First-principles data

formula	space group	theory	result
VTe2	C2/m	r2SCAN+rVV10	intermediate principal plasma energy normalized to the largest 0.87; flat-surface solar absorptance 55 %; luminous transmittance in daylight (10 nm film) 33 %; −ε_1/ε_2 at 633 nm 0.00; R(633 nm) 44 %; 633 nm reflectivity contrast between light polarizations 13 points
Hf4NiBi2	I4/mcm	r²SCAN	intermediate principal plasma energy normalized to the largest 0.84; flat-surface solar absorptance 47 %; luminous transmittance in daylight (10 nm film) 29 %; −ε_1/ε_2 at 633 nm 0.00; R(633 nm) 51 %; 633 nm reflectivity contrast between light polarizations 5 points
ZnTi2N	Cmcm	r²SCAN	intermediate principal plasma energy normalized to the largest 0.72; flat-surface solar absorptance 45 %; luminous transmittance in daylight (10 nm film) 23 %; −ε_1/ε_2 at 633 nm 0.00; R(633 nm) 52 %; 633 nm reflectivity contrast between light polarizations 1 points
Ta5B6	Cmmm	r²SCAN	intermediate principal plasma energy normalized to the largest 0.96; flat-surface solar absorptance 40 %; luminous transmittance in daylight (10 nm film) 24.4 %; −ε_1/ε_2 at 555 nm 0.01; R(555 nm) 52 %; 555 nm reflectivity contrast between light polarizations 5 points
Ta4Al3	P6/mmm	r²SCAN	intermediate principal plasma energy normalized to the largest 1; flat-surface solar absorptance 39 %; luminous transmittance in daylight (10 nm film) 17 %; −ε_1/ε_2 at 633 nm 0.00; R(633 nm) 53 %; 633 nm reflectivity contrast between light polarizations 6 points
GaNi7As2	I4/mmm	r²SCAN	intermediate principal plasma energy normalized to the largest 0.87; flat-surface solar absorptance 36 %; luminous transmittance in daylight (10 nm film) 27 %; −ε_1/ε_2 at 633 nm 0.48; R(633 nm) 64 %; 633 nm reflectivity contrast between light polarizations 5 points
Ga3Ca2Li	Cm	r²SCAN	intermediate principal plasma energy normalized to the largest 0.93; flat-surface solar absorptance 45 %; luminous transmittance in daylight (10 nm film) 23 %; −ε_1/ε_2 at 633 nm 0.00; R(633 nm) 56 %; 633 nm reflectivity contrast between light polarizations 6 points
NbPSe	Immm	r²SCAN	intermediate principal plasma energy normalized to the largest 0.93; flat-surface solar absorptance 53 %; luminous transmittance in daylight (200 nm film) 0.00 %; −ε_1/ε_2 at 555 nm 0.00; R(555 nm) 47 %; 555 nm reflectivity contrast between light polarizations 15 points